Computed values

Formula; Space group; Method; Result
ScZrCo₂; P4/mmm; r2SCAN; E_f -0.3 eV atom⁻¹
Na₃TlY₂O₆; C2/m; r²SCAN shifted to the HSE06 gap; "refractive index at 589 nm normal to the ab plane 1.91; real part of the refractive index for E ∥ a at 589 nm 2.04; n (E ∥ b, λ = 589 nm) 2.04"
CsZn2SbBr8; R-3; r²SCAN+rVV10 shifted to the HSE06 gap; "ordinary refractive index at 589 nm 2.18; refractive index at 589 nm for light polarized along c 2.19"
HgGeSe; C2/m; r²SCAN+rVV10; "average Bader volume of Hg 31.1 Å^3; average Bader volume of Ge 20.0 Å^3; average Bader volume of Se 29.5 Å^3"